Computed values

harmonic transition-state theory on rev-vdW-DF2 gives the reaction RhCp(CO)2* → RhCp(CO)* + CO* on Rh(211) precovered with 7.9 NH per nm² (1.78 nm² cell) (remark: this method missed its lab check on clean surfaces' barriers; an adsorbate's ring lies on the surface, and has nearly left its metal; the barrier may be too high, as the path starts above the reactants' lowest state; may be too fast, as any rise to the separated fragments isn't counted) a log10 of the forward rate coefficient in s⁻¹ at 200 °C of 1.9, a log10 of the forward rate coefficient in s⁻¹ at 300 °C of 3.8 and a log10 of the forward rate coefficient in s⁻¹ at 400 °C of 5.2.
harmonic transition-state theory on RPBE//rev-vdW-DF2 predicts that CCCHCHCHCO* dissociation into CHCHCHCC* and CO* on Ir(100) has a log10 of the forward rate coefficient in s⁻¹ at 200 °C of 13.0, a log10 of the forward rate coefficient in s⁻¹ at 300 °C of 13.1, a log10 of the forward rate coefficient in s⁻¹ at 400 °C of 13.1 and a 300 °C reverse rate constant per site at unit coverages, log10(k/s⁻¹) of -0.7.
harmonic transition-state theory on rev-vdW-DF2 gives Ru(CH3)(CO)2* dissociation into Ru(CH3)(CO)* and CO* on Ru(0001) (remark: this method missed its lab check on barriers; a ligand is bound by another atom than usual) a log10 of the forward rate coefficient in s⁻¹ at 200 °C of 9.9, a log10 of the forward rate coefficient in s⁻¹ at 300 °C of 10.5 and a log10 of the forward rate coefficient in s⁻¹ at 400 °C of 10.9.
harmonic transition-state theory on RPBE//rev-vdW-DF2 predicts that CH3O(a) → CH3(a) + O(a) on the Al-terminated (100) face of NiAl has a log10 of the forward rate coefficient in s⁻¹ at 200 °C of -1.1, a log10 of the forward rate coefficient in s⁻¹ at 300 °C of 1.5, a log10 of the forward rate coefficient in s⁻¹ at 400 °C of 3.4 and a 300 °C reverse rate constant per site at unit coverages, log10(k/s⁻¹) of -10.9.